Simulation summary

compound; functional; total-energy difference E − E_C2/c [meV/atom]
rutile-type SiO2; non-SCC DFTB (tight binding); 157.4